According to r2SCAN ΔSCF, a Ga atom (neighbours O at 1.83, 1.83, 1.85 and 1.89 Å; nearest metal Ga at 2.85 Å; 3.35 Å from the defect) at interstitial H (charge +1; as a hydroxyl; nearest metals Zn at 2.4 Å, Ga at 2.5 Å, Ga at 2.8 Å, Ga at 2.8 Å and Ga at 2.9 Å) in amorphous Ga-Zn oxide (Ga:Zn = 2:1) (remark: not checked against measurements; a learned potential made the glass; includes a lasting rearrangement of the glass; without the cell's charged background, about 0.2 eV higher per unit of positive charge) has a gallium 2p core-level binding energy minus its mean value in the film without defects of 0.29 eV.
At the LAK ΔSCF on r2SCAN geometries level, a Ga atom (with a share of the trapped electrons; neighbours O at 1.89, 1.94 and 1.95 Å; nearest metal In at 2.81 Å; 1.81 Å from the defect) at an O vacancy with one H 3.9 Å away (charge -1; as H on metal; the missing O was bonded to 1 In, 2 Ga and 1 Zn; the metals nearest to the vacant site are Ga at 1.8 Å, In at 2.0 Å, In at 2.2 Å, Zn at 2.5 Å and In at 3.2 Å) in amorphous In-Ga-Zn oxide (In:Ga:Zn = 1:2:1) (remark: not checked against measurements; a learned potential made the glass; the structure isn't a minimum in HSE06; metals trap two of the electrons, and in HSE06 such forms are almost never as stable as charge +1; without the cell's charged background, about 0.2 eV higher per unit of positive charge) shows a gallium 2p core-level binding energy minus its mean value in the film without defects of -0.83 eV.
According to r2SCAN ΔSCF, a Ga atom (with a share of the trapped electrons; neighbours O at 1.90, 1.94 and 2.01 Å; H at 2.07 Å; nearest metal Ga at 2.49 Å; 1.44 Å from the defect) at an O vacancy holding one H (charge -1; as H on metal; the missing O was bonded to 3 Ga; nearest metals Ga at 1.4 Å, Ga at 1.7 Å, Ga at 2.1 Å, Ga at 3.1 Å and Ga at 3.5 Å) in Ga$_2$O$_3$ in the amorphous phase (remark: not checked against measurements; a learned potential made the glass; metals trap two of the electrons; without the cell's charged background, about 0.2 eV higher per unit of positive charge) has a gallium 2p core-level binding energy minus its mean value in the film without defects of -0.82 eV.
At the LAK ΔSCF on r2SCAN geometries level, a Ga atom (with a share of the trapped electrons; neighbours O at 1.91, 1.92 and 1.93 Å; nearest metal Ga at 2.47 Å; 2.02 Å from the defect) at an O vacancy (charge 0; the missing O was bonded to 2 Ga and 1 Zn; nearest metals Ga at 0.9 Å, Ga at 2.0 Å, Zn at 2.2 Å, Zn at 2.9 Å and Ga at 3.2 Å) in amorphous In-Ga-Zn oxide (In:Ga:Zn = 2:3:1) (remark: not checked against measurements; a learned potential made the glass; includes a lasting rearrangement of the glass) shows a gallium 2p core-level binding energy minus its mean value in the film without defects of -0.20 eV.
At the LAK ΔSCF on r2SCAN geometries level, a Ga atom (neighbours O at 1.86, 1.86 and 1.87 Å; H at 1.53 Å; nearest metal Ga at 2.94 Å; 1.53 Å from the defect) at an O vacancy holding one H (charge -1; as H on metal; the missing O was bonded to 3 Ga; nearest metals Ga at 1.8 Å, Ga at 1.8 Å, Ga at 2.0 Å, Ga at 3.3 Å and Ga at 3.6 Å) in non-crystalline In-Ga oxide of metal composition In:Ga = 1:5 (remark: not checked against measurements; a learned potential made the glass; metals trap two of the electrons, and in HSE06 such forms are almost never as stable as charge +1; without the cell's charged background, about 0.2 eV higher per unit of positive charge) shows a gallium 2p core-level binding energy minus its mean value in the film without defects of -0.54 eV.
According to HSE06 ΔSCF on r2SCAN geometries, a Ga atom (with a share of the trapped electrons; neighbours O at 1.93, 1.94 and 2.00 Å; nearest metal In at 2.66 Å; 2.24 Å from the defect) at an O vacancy holding one H (charge -1; as H on metal; the missing O was bonded to 2 In and 1 Ga; nearest metals In at 2.0 Å, Ga at 2.2 Å, In at 2.3 Å, In at 3.4 Å and Ga at 3.6 Å) in amorphous mixed oxide of indium, gallium and zinc in the atomic proportions 3:1:1 (remark: not checked against measurements; a learned potential made the glass; metals trap two of the electrons, and in HSE06 such forms are almost never as stable as charge +1; without the cell's charged background, about 0.2 eV higher per unit of positive charge) has a gallium 2p core-level binding energy minus its mean value in the film without defects of 0.13 eV.
At the r2SCAN ΔSCF on HSE06 geometries level, a Ga atom (bonded to 4 O at 1.81 to 1.95 Å; 3.4 Å from the defect's centre; 3.6 Å into the amorphous InGaZnO4 from the interface) at an O vacancy with 2 N in place of 2 O beside it (charge 0; 1.0 Å into the amorphous InGaZnO4 from the interface) in a stack of amorphous SiO$_2$ film on amorphous InGaZnO$_4$ (remark: atoms' shifts narrowly missed their lab check; one small model of the interface; includes a wider rearrangement of the stack) shows a ΔE$_B$(Ga 2p) referenced to the average line position inside the a-InGaZnO$_4$ layer without the defect of -0.04 eV.
According to HSE06 ΔSCF on r2SCAN geometries, a Ga atom (with a share of the trapped electrons; neighbours O at 1.84 and 1.84 Å; H at 1.79 Å; nearest metal Ga at 2.31 Å; 1.44 Å from the defect) at an O vacancy holding one H (charge -1; as H on metal; the missing O was bonded to 2 Ga and 1 Zn; nearest metals Ga at 1.4 Å, Ga at 2.0 Å, Zn at 2.0 Å, Ga at 3.3 Å and Ga at 3.5 Å) in non-crystalline Ga-Zn oxide of metal composition Ga:Zn = 1:1 (remark: not checked against measurements; a learned potential made the glass; metals trap two of the electrons; includes a lasting rearrangement of the glass; without the cell's charged background, about 0.2 eV higher per unit of positive charge) has a gallium 2p core-level binding energy minus its mean value in the film without defects of -0.53 eV.
According to HSE06 ΔSCF on r2SCAN geometries, a Ga atom (neighbours O at 1.87, 1.88, 1.92, 1.97 and 2.06 Å; nearest metal Ga at 2.87 Å; 2.35 Å from the defect) at interstitial H (charge +1; as a hydroxyl; nearest metals Ga at 2.3 Å, Ga at 2.4 Å, In at 2.8 Å, Ga at 3.0 Å and Ga at 3.0 Å) in non-crystalline In-Ga oxide of metal composition In:Ga = 1:2 (remark: not checked against measurements; a learned potential made the glass; without the cell's charged background, about 0.2 eV higher per unit of positive charge) has a gallium 2p core-level binding energy minus its mean value in the film without defects of 0.32 eV.
At the LAK ΔSCF on r2SCAN geometries level, a Ga atom (neighbours O at 1.84, 1.87 and 1.88 Å; H at 1.55 Å; nearest metal Zn at 3.04 Å; 1.55 Å from the defect) at interstitial H (charge -1; as H on metal; nearest metals Ga at 1.6 Å, Zn at 1.9 Å, Zn at 3.1 Å, In at 3.2 Å and In at 3.3 Å) in amorphous mixed oxide of indium, gallium and zinc in the atomic proportions 2:1:3 (remark: not checked against measurements; a learned potential made the glass; usually not the lowest form at this charge; includes a lasting rearrangement of the glass; without the cell's charged background, about 0.2 eV higher per unit of positive charge) shows a gallium 2p core-level binding energy minus its mean value in the film without defects of -0.24 eV.
At the r2SCAN ΔSCF level, a Ga atom (neighbours O at 1.87, 1.88 and 1.90 Å; H at 1.59 Å; nearest metal In at 2.97 Å; 1.54 Å from the defect) at an O vacancy holding one H (charge -1; as H on metal; the missing O was bonded to 3 Ga; nearest metals Ga at 1.5 Å, Ga at 2.1 Å, Ga at 2.4 Å, Ga at 3.7 Å and Ga at 3.8 Å) in amorphous mixed oxide of indium, gallium and zinc in the atomic proportions 1:4:1 (remark: not checked against measurements; a learned potential made the glass; metals trap two of the electrons, and in HSE06 such forms are almost never as stable as charge +1; without the cell's charged background, about 0.2 eV higher per unit of positive charge) shows a gallium 2p core-level binding energy minus its mean value in the film without defects of -0.24 eV.
According to PBEsol ΔSCF on r2SCAN geometries, the Ga-vacancy pair (Ga$_{As}$–Va$_{As}$) in GaAs (charge -1, atom: Ga with 4 Ga at 2.34 to 2.42 Å, part of the defect) (remark: such values missed their lab check, which had only other elements; one k-point can split like atoms by about 0.3 eV) has a Ga 2p core-level shift relative to the perfect crystal of -1.58 eV.
According to PBEsol ΔSCF on HSE06 geometries, a Ga atom (bonded to 4 N at 1.93 to 1.99 Å; 3.4 Å from the defect's centre; 4.2 Å into the GaN from the interface at the N face (000-1) of GaN) at interstitial H (charge +1; 5.4 Å into the GaN from the interface at the N face (000-1) of GaN) in a stack of GaN(0001)–Al$_2$SiO$_5$ interface structure (remark: atoms' shifts narrowly missed their lab check; one small model of the interface) has a change in the same atom's Ga 2p binding energy on introducing the defect of 0.36 eV, a Ga 2p chemical shift due to initial-state effects, relative to the same atom in the defect-free system of 0.36 eV and a final-state (screening) contribution to the Ga 2p binding energy shift relative to the same atom in the defect-free structure of 0.00 eV.
At the HSE06 ΔSCF on r2SCAN geometries level, the Mg-vacancy pair (Mg$_{Ga}$–Va$_{P}$) in GaP (charge 0, atom: Ga with 3 P at 2.38 to 2.41 Å, 2.1 Å from the defect) (remark: such values missed their lab check, which had only other elements; one k-point can split like atoms by about 0.3 eV) shows a Ga 2p core-level shift relative to the perfect crystal of -0.03 eV.
At the r2SCAN ΔSCF level, a Ga atom (with a share of the trapped electrons; neighbours O at 1.78, 1.96 and 2.01 Å; nearest metal Ga at 2.38 Å; 3.2 Å from the defect) at interstitial H (charge -1; as a hydroxyl; nearest metals Ga at 2.4 Å, Ga at 2.5 Å, Ga at 2.9 Å, Ga at 3.0 Å and Ga at 3.2 Å) in non-crystalline Ga-Zn oxide of metal composition Ga:Zn = 5:1 (remark: not checked against measurements; a learned potential made the glass; metals trap two of the electrons; includes a lasting rearrangement of the glass; without the cell's charged background, about 0.2 eV higher per unit of positive charge) shows a gallium 2p core-level binding energy minus its mean value in the film without defects of -0.84 eV.